Ta5W3 (space group #123), (210) facet; r2SCAN+rVV10; E_surf: 3.58 J/m^2
Y10OsAl3 (space group #194); r²SCAN; minimum swap energy ΔE_swap over pairs of unlike atoms: 0.65 eV